Computed values

1. A-type La2O3, complex formed by a substitutional nitrogen impurity at the oxygen site and a hydrogen interstitial: PBE0 (remark: N_O–H_i(+5) may not be converged; the host may rearrange around N_O–H_i(+2)) transition level (5+/2+) above Ev 1.90 eV
2. (101) Rh2O3(II)-type Fe2O3 surface, outermost layer O, subsurface Fe: r2SCAN+U m_loc of the uppermost Fe sites 3.59 Bohr magnetons
3. (100) LiIO3 surface (space group Pna2_1, No. 33), outermost layer Li, subsurface O: DFT-r2SCAN displacement of surface lithium atoms away from the middle of the slab -0.40 Å
4. La3SbO7 (space group Cmcm), (110) surface, ending in half a plane of O over O, from the bulk band edges: DFT-HSE06 E_vac − E_VBM 6.34 eV
5. (02-21) Te surface (space group R-3, No. 148), outermost layer Te, subsurface Te and Te, from the bulk band edges: DFT-HSE06 EA 3.95 eV [expt.: Te (hexagonal, P3121): electron affinity 4.44 eV]
6. PtSnTe (space group Pca2_1, No. 29), platinum vacancy, in the growth that favours it most: r2SCAN with HSE06 band edges formation energy ΔEf with the Fermi level at the center of the bandgap 1.96 eV
7. Ga0.489In0.511Sb (space group F-43m), random alloy: r2SCAN+rVV10 formation enthalpy -0.19 eV per atom
8. Cu2HgGeTe2Se2 (space group C2, No. 5), substitutional lanthanum impurity at the mercury site: r2SCAN+rVV10 with HSE06 band edges donor level (+/0) above Ev 0.42 eV, donor ionization energy (+/0) 0.00 eV
9. LaPdO3 (space group Pnma), (100) surface, ending in 2 O over La: DFT-r2SCAN displacement of surface oxygen atoms away from the middle of the slab -0.27 Å
10. chalcopyrite MgSiP2, antisite silicon on the phosphorus sublattice: r2SCAN with HSE06 band edges no. of unpaired electrons for defect charge +1 0.00, no. of unpaired electrons for defect charge 0 1, no. of unpaired electrons for defect charge -1 0.00
11. monoclinic ZrO2 (space group P2_1/c, No. 14), complex formed by a substitutional nitrogen impurity at the oxygen site and a hydrogen interstitial: DFT-HSE06 (remark: shallow levels aren't counted) most negative thermodynamically stable charge state -2 e
12. Ba2TbNbO6 (space group I4/m), (001) surface, ending in TbNbO4 over O, from the bulk band edges: DFT-r2SCAN (remark: 4f levels left out) E_vac − E_VBM 5.57 eV
13. Al2Ge2O7 (space group C2/c, No. 15), substitutional magnesium impurity at the aluminum site: r2SCAN with HSE06 band edges photoluminescence linewidth at 300 K for recombination of a conduction-band electron with the defect in charge state 0 0.72 eV
14. half-Heusler ScAuSn, substitutional nitrogen impurity at the tin site, in the growth that favours it most: r2SCAN with HSE06 band edges E_f(q = 0, EF = E_VBM) 5.10 eV, E_f(q = -1, EF = E_VBM) 5.13 eV
15. CoNiSi4 (space group P4/mmm), dilute S solute: DFT-r2SCAN (remark: it replaces Si) solution energy referenced to the solute chemical potential at saturation 2.12 eV, relaxation volume ΔV_rel 2.9 Å³ per solute atom
16. Cr2AlB2 (space group Cmmm), (110) surface, ending in Cr over B: DFT-r2SCAN γ_surf 3.16 J m⁻²
17. ordered Sr0.2Ca0.8O (space group C2/m, No. 12), substitutional lithium impurity at the strontium site, in the growth that favours it most: r2SCAN with HSE06 band edges (remark: further charges may be stable) E_f(q = +1, EF = E_VBM) 1.88 eV, E_f(q = 0, EF = E_VBM) 1.53 eV, E_f(q = -1, EF = E_VBM) 2.44 eV
18. Bi2O2Se (space group I4/mmm, No. 139), oxygen vacancy (V_O) diffusion, ion charge: -2, path: the easiest: r2SCAN on a learned potential's paths migration barrier 0.20 eV
19. (10-10) LaPtIn surface (space group P-62m, No. 189), outermost layer a half-occupied layer of LaPtIn, subsurface In: DFT-r2SCAN γ_surf 1.16 J m⁻²
20. ZnS (space group F-43m), O migration by the vacancy mechanism, zinc-blende, on S's site, paired with a vacancy of S, charge 0: DFT-HSE06 Em (3D) 2.94 eV
21. (111) MgCu2-type SrAl2 surface, outermost layer Al, subsurface Sr: DFT-r2SCAN work function φ 2.98 eV
22. Co2TiSe3 (space group P2_1/m, No. 11): r2SCAN+rVV10 area-normalized exfoliation energy 20.9 meV/Å^2, energy cost per atom of exfoliating a layer 65 meV per atom, monolayer DOS at EF 0.31 per eV per atom, monolayer work function 5.06 eV, M_tot (monolayer) 3.8 μB per formula unit
23. CaGaO(BO3) (space group Ccc2, No. 37), substitutional silicon impurity at the gallium site, in the growth that favours it most: r2SCAN with HSE06 band edges E_f(q = +1, EF = E_VBM) -3.42 eV, E_f(q = 0, EF = E_VBM) 1.76 eV, E_f(q = -1, EF = E_VBM) 7.18 eV
24. (010) weberite Na2NiCrF7 surface, outermost layer NiF (out of NaNiF), subsurface 2 F, from the bulk band edges: r2SCAN+U E_vac − E_VBM 6.07 eV